{"compound": "tetragonal GaZn2LiS4", "space_group": "I-42m", "method": "phonons at Γ and the response to a field (r²SCAN)", "static dielectric constant used in AMSET": 7.9, "effective polar-optical-phonon (POP) energy [meV]": 43}
{"compound": "tetragonal Al2TeSe2", "space_group": "I4_1md", "method": "phonons at Γ and the response to a field (r²SCAN+rVV10)", "static dielectric constant used in AMSET": 7.7, "effective polar-optical-phonon (POP) energy [meV]": 35}
{"compound": "lapieite (NiCuSbS3)", "system": "temperature: 600, carriers: electrons, doping: 19", "method": "phonons at Γ and the response to a field (r²SCAN+rVV10)", "static dielectric constant used in AMSET": 28.2, "effective polar-optical-phonon (POP) energy [meV]": 16}
{"compound": "tetragonal SnCdNa2S4", "space_group": "I-4", "method": "phonons at Γ and the response to a field (r²SCAN+rVV10)", "static dielectric constant used in AMSET": 7.6, "effective polar-optical-phonon (POP) energy [meV]": 32}
{"compound": "orthorhombic Co2CaO4", "space_group": "Pnma", "method": "phonons at Γ and the response to a field (r²SCAN)", "static dielectric constant used in AMSET": 11.4, "effective polar-optical-phonon (POP) energy [meV]": 62}
{"compound": "rhombohedral Sb2SeS2", "space_group": "R-3m", "method": "phonons at Γ and the response to a field (r²SCAN+rVV10)", "static dielectric constant used in AMSET": 193.5, "effective polar-optical-phonon (POP) energy [meV]": 28}
{"compound": "monoclinic ZnNa2O2", "space_group": "P2_1/c", "method": "phonons at Γ and the response to a field (r²SCAN)", "static dielectric constant used in AMSET": 8.9, "effective polar-optical-phonon (POP) energy [meV]": 53}
{"compound": "La2MgPtO6", "space_group": "P21/c", "method": "phonons at Γ and the response to a field (r²SCAN)", "static dielectric constant used in AMSET": 18.9, "effective polar-optical-phonon (POP) energy [meV]": 50}
{"compound": "CuAlGeSe4", "space_group": "I-4", "method": "phonons at Γ and the response to a field (r²SCAN)", "static dielectric constant used in AMSET": 10.4, "effective polar-optical-phonon (POP) energy [meV]": 32}
{"compound": "monoclinic Bi2OS2", "space_group": "C2/m", "method": "phonons at Γ and the response to a field (r²SCAN+rVV10)", "static dielectric constant used in AMSET": 34.4, "effective polar-optical-phonon (POP) energy [meV]": 34}
{"compound": "orthorhombic ZnGeAsP", "space_group": "I2_12_12_1", "method": "phonons at Γ and the response to a field (r²SCAN)", "static dielectric constant used in AMSET": 13.4, "effective polar-optical-phonon (POP) energy [meV]": 39}
{"compound": "2H-gallium(III) phosphide", "method": "phonons at Γ and the response to a field (r²SCAN+rVV10)", "static dielectric constant used in AMSET": 11.0, "effective polar-optical-phonon (POP) energy [meV]": 49}